DFT results

| compound | symmetry | case | theory | remark | calculated band gap [eV] |
|---|---|---|---|---|---|
| VWMnGe | F-43m | - | GGA-PBEsol | not the ground state; doubtful | 0.00 |
| AlHfTaO6 | P4_2nm, No. 102 | on the lattice of AlGeTaO6 | HSE | - | 4.49 |